[r²SCAN] orthorhombic Zr4Zn6Al3Sn3 (#69): mean density of states in a window of roughly ±0.4 eV centred on EF = 0.274 states/eV per atom
[PBEsol] ZrNbCo4 (F-43m), neutral Co vacancy, 24-atom cell: mean density of states in a window of roughly ±0.4 eV centred on EF = 1.356 states/eV per atom, total magnetization of the cell = 0.000 μ_B, maximum local spin moment = 0.000 μ_B
[r²SCAN] monoclinic PbZr3O7 (#11): volume per atom = 15 A^3/atom
[r²SCAN] CsHgBrCl2 (P21/m): mean nearest-neighbor distance dNN(Cl) = 2.478 Å
[rev-vdW-DF2] monoclinic ordered WS1.5Te0.5 (#10), sheet, 1 layer (remark: doubtful): conduction band minimum below the vacuum level = 3.3 eV
[HSE06] tetragonal MgRuFeP2 (#119), neutral vacant ruthenium site (VRu), 25-atom cell, from the pure elements (remark: doubtful: it includes the strain energy of another functional's geometry): formation enthalpy = 1.8 eV
[PBEsol] CrIr2Rh (P4/mmm), neutral Ir-on-Cr antisite, 32-atom cell: mean density of states in a window of roughly ±0.4 eV centred on EF = 0.877 states/eV per atom, spin polarization P close to the Fermi level = 22.82 %, total magnetization of the cell = 7.546 μ_B, maximum local spin moment = 1.646 μ_B
[r²SCAN] Co3Ni (R-3m): cell length a = 2.465 Å, c lattice constant = 24.33 Å, density ρ = 9.164 g cm⁻³, ⟨dNN⟩ = 2.465 Å, shortest nearest-neighbor distance = 2.465 Å